## Pb8SSe5Te2 [Pm]
rev-vdW-DF2 results
remark: doubtful: the gap is so narrow that the bands may be inverted
hole effective mass (harmonic mean over directions): 0.201 m_e

## LaYScAlO₆ [R3, No. 146], +0.8% biaxial strain parallel to (101̄0)
r2SCAN meta-GGA results
remark: doubtful
hole effective mass (harmonic mean over directions): 1.096 m_e

## Sn₃SiC₄ [P4̄3m, No. 215], +0.5% biaxial strain parallel to (001)
DFT (PBE) results
hole effective mass (harmonic mean over directions): 0.504 m_e

## Ag₃BO₃ [R3̄c, No. 167], (0001) in-plane biaxial strain of +1.5%, no out-of-plane cell relaxation
DFT (PBE) results
remark: doubtful
hole effective mass (harmonic mean over directions): 3.131 m_e

## Pb₂NiWO₆ [I4/m, No. 87]
r2SCAN meta-GGA results
remark: doubtful
hole effective mass (harmonic mean over directions): 1.697 m_e

## Pb2LaNbO6 [Pmm2]
r2SCAN meta-GGA results
remark: doubtful
hole effective mass (harmonic mean over directions): 0.930 m_e

## 10H-SiC [P3m1], +3.6% uniaxial strain along [1-100], other dimensions held
r2SCAN meta-GGA results
hole effective mass (harmonic mean over directions): 0.546 m_e
axial stress under uniaxial loading (tensile positive): 17.51 GPa
measured: SiC (6H, P63mc): hole mass 1 m_e (p-type, Hall measurements)

## Sr₂ZrPbO₆ [C2/m, No. 12], in the Sr₂ZrSnO₆ lattice
DFT (PBE) results
remark: doubtful
hole effective mass (harmonic mean over directions): 0.940 m_e

## SnPt₃S₈, nanosheet
DFT (PBEsol) results
hole effective mass (harmonic mean over directions): 0.633 m_e

## InGa₃Se₄ [Cm, No. 8], -1.6% biaxial strain parallel to (100)
GLLB-SC results
hole effective mass (harmonic mean over directions): 0.336 m_e

## Sn₂Ge₂SeTe₃ [Cm, No. 8], uniaxially strained by +1.6% along [001]
r2SCAN meta-GGA results
remark: doubtful
hole effective mass (harmonic mean over directions): 0.274 m_e

## Ga₃Al₃PSb₅ [P3m1, No. 156]
DFT (PBE) results
remark: doubtful: the gap is so narrow that the bands may be inverted
hole effective mass (harmonic mean over directions): 0.128 m_e

## MgCdZn₄O₆ [Cm, No. 8], uniaxially strained by -1.6% along [010]
PBE+D3(BJ) results
hole effective mass (harmonic mean over directions): 0.465 m_e

## Ba₂PbHf₃O₉ [P4/mmm, No. 123], at 5 gigapascals
r2SCAN meta-GGA results
remark: doubtful
hole effective mass (harmonic mean over directions): 1.563 m_e

## MgCdZn₈O₁₀ [P3m1, No. 156], uniaxial ε_[11̄00] = +2%, ε_⊥ = 0
DFT (PBEsol) results
remark: doubtful: the gap is so narrow that the bands may be inverted
hole effective mass (harmonic mean over directions): 0.697 m_e

## MgCu₂SiSe₄ [Pmn2₁, No. 31], uniaxially strained by -3% along [100]
DFT-LDA results
hole effective mass (harmonic mean over directions): 0.337 m_e

## Ca₂H₂ClBr [P4mm, No. 99]
PBE+D3(BJ) results
remark: doubtful
hole effective mass (harmonic mean over directions): 2.071 m_e

## K₂Na₃Br₅ [I4/mmm, No. 139]
DFT (PBE) results
remark: doubtful
hole effective mass (harmonic mean over directions): 1.615 m_e

## ZrSnS₃Se [P3m1, No. 156], +1.5% biaxial strain parallel to (0001)
r²SCAN+D3(BJ) results
hole effective mass (harmonic mean over directions): 0.359 m_e
E_strain: 4.908 meV per atom
⟨σ_∥⟩ (tension positive): 2.208 GPa

## BeCdZnTe3 [P3m1]
DFT (PBE) results
hole effective mass (harmonic mean over directions): 0.257 m_e

## Au₃AsS₃ [R3c, No. 161]
DFT (PBEsol) results
hole effective mass (harmonic mean over directions): 0.752 m_e

## wurtzite MgTe
DFT (PBE) results
hole effective mass (harmonic mean over directions): 0.455 m_e
arithmetic mean of the Voigt and Reuss shear moduli: 12.05 GPa
Young's modulus (Voigt–Reuss–Hill average): 32.34 GPa
stiffness matrix element C11: 51.34 GPa
stiffness matrix element C12: 28.01 GPa

## LaYAl₂O₆ [R32, No. 155], uniaxially strained by +1.2% along [112̄0]
vdW-DF-cx results
remark: doubtful: the cells may differ in a second way, such as a distortion that only some of them made, so their differences needn't come from the stated change
hole effective mass (harmonic mean over directions): 1.056 m_e

## zinc-blende SiGe
DFT (PBEsol) results
hole effective mass (harmonic mean over directions): 0.146 m_e